| crystal | system | method | remark | isotropic ⁶⁹Ga hyperfine interaction A_iso [MHz] | principal value of A(⁶⁹Ga) with the smallest magnitude [MHz] | intermediate-magnitude principal value of the ⁶⁹Ga hyperfine tensor [MHz] | largest-magnitude principal component of the gallium-69 hyperfine interaction [MHz] |
|---|---|---|---|---|---|---|---|
| amorphous-phase InGaZnO4 | Ga atom (neighbours O at 1.84, 1.84 and 1.85 Å; nearest metal Ga at 2.98 Å; 1.76 Å from the defect) with the most spin in its sphere at an O vacancy (charge +1; the missing O was bonded to 2 Ga and 1 Zn; nearest metals Ga at 1.8 Å, Ga at 1.8 Å, Zn at 2.4 Å, Ga at 3.9 Å and In at 3.9 Å) | LAK on r2SCAN geometries | not checked against measurements; a learned potential made the glass; the isotropic part lacks core polarization; this form is never the stable one in HSE06 | 826 | 767 | 773 | 937 |
| indium gallium oxide (amorphous, 1 In per 5 Ga) | Ga atom (neighbours O at 1.81, 1.85, 1.85 and 1.87 Å; nearest metal Ga at 3.03 Å; 4.96 Å from the defect) at an O vacancy holding one H (charge 0; as H on metal; the missing O was bonded to 1 In and 3 Ga; nearest metals Ga at 1.9 Å, Ga at 2.1 Å, In at 2.3 Å, Ga at 2.3 Å and In at 3.5 Å) | LAK on r2SCAN geometries | not checked against measurements; a learned potential made the glass; it may ionize in a larger cell; the isotropic part lacks core polarization; this form is never the stable one in HSE06 | 123 | 118 | 119 | 133 |